Computed values

With r2SCAN+rVV10, we obtain for one Cu atom on free-standing monolayer h-BN with a four-atom hole (one N and its three neighbours) (remark: this method missed its lab check) a −ΔE_ads at the most stable site, relative to the free atom of 5.87 eV, a ΔE at the most stable site vs. bulk Cu of -1.73 eV and an energy change from an adatom on the pristine sheet to the most stable site of -5.28 eV.
With r2SCAN with semicore states, we obtain for a Zn atom (bonded to 4 O at 1.92 to 2.03 Å) in amorphous In-Ga-Zn oxide (In:Ga:Zn = 5:1:6) (defect-free, quenched sample 4) (remark: such values missed their lab check; a learned potential made the glass) a QCC C_Q for Zn-67 of 16.7 MHz.
With r2SCAN+rVV10, we obtain for the band of the torsion of OH bonded to Al (mixed with the torsion of OH2 bonded to Al; one mode per cell) on AlN(0001), with OH on three in four of the top Al atoms and H2O on the rest (1.0 nm² cell) (remark: not checked against measurements; the slab has an unscreened polarization field; noisy force constants) an IR intensity per cell with the field normal to the surface of 1.7 km/mol.
Calculations on an ordered monolayer of the phosphonic acid C6H7O3P (R-PO(OH)2 → RPO3* + H2, R = phenyl) on clean Cu(100) with r2SCAN+rVV10 on rev-vdW-DF2 geometries (remark: this kind of calculation missed its lab check) yield a molecular areal density of lowest energy per molecule (candidates 3.94, 4.51 and 5.26) of 3.94 molecules/nm².